First-principles data

DFT-r2SCAN run on CsCl-type ZrCo finished: current spin polarisation (positive for majority spin) = 44 %, ωp,min over all directions = 5.11 eV, maximum directional plasma frequency ωp,max = 5.11 eV, ρ × λ = 10.9 10⁻¹⁶ Ω m², resistivity × electron MFP, best axis = 10.9 10⁻¹⁶ Ω m², ρ × λ (worst-case axis) = 10.9 10⁻¹⁶ Ω m²
DFT-HSE06 run on Mg3CdS4 in Pmn21 finished: V/N = 23 Å³/atom
DFT-PBEsol run on Ga3 O12 Sc2 Y3 in Ia-3d finished: bulk modulus K = 161 GPa
DFT-r2SCAN run on Ga8 Hf1 Ni10 Zn1 in I4/m finished: formation energy = -0.4 eV/atom
DFT-r2SCAN run on ThAl4C4 in P-3m1, (01-11) surface finished: surface energy per unit area = 1.2 J/m²
DFT-r2SCAN run on Mg7V8O15 in Immm finished: shear modulus G = 116 GPa, E-modulus = 286 GPa
G0W0@r2SCAN run on TiNb6MoO20 in Pm finished: calculated electronic energy gap Eg in the G0W0 approximation = 3.38 eV
the study of a defect in DD-RSH-CAM (with r2SCAN's lattice and size correction) run on NdAlO3 in R-3c, O vacancy (remark: 4f levels left out) finished: donor ionization energy of the anion vacancy relative to the conduction band edge from DD-RSH-CAM = 2.52 eV, depth of the deepest CTL from the closest band edge (DD-RSH-CAM functional) = 3.01 eV
r2SCAN+U+rVV10 run on LiCuO2 in P-1 finished: shear modulus G = 33 GPa, E-modulus = 86 GPa
DFT-HSE06 run on Br2 Cs1 Pr1 Te1 in Pnma (remark: 4f levels left out) finished: calculated Eg (direct) = 2.69 eV
DFT-r2SCAN run on Cu3 Te8 Ti4 in P-3m1, (0001) face finished: surface energy per unit area = 0.2 J/m²
DFT-r2SCAN run on Ge2 Ir8 Pb1 Si6 Sr2 Th1 in P4/mmm finished: average surface energy of the equilibrium crystal shape = 0.66 J/m², percentage area of the main crystallographic form in the equilibrium habit = 70 %, flatness of the crystal's equilibrium form = 4.8, crystal elongation from the Wulff construction = 1, degree of sphericity of the equilibrium crystal habit = 0.64, formation energy at a particle size of 5 nm = -0.645 eV/atom